r²SCAN run on V2Co3 (P21/m) finished: calculated band gap Eg = 0.00 eV
HSE06 run on Zr4CN3 (P-3m1), (11-20) surface, 8.0 Å film finished: calculated band gap Eg = 0.00 eV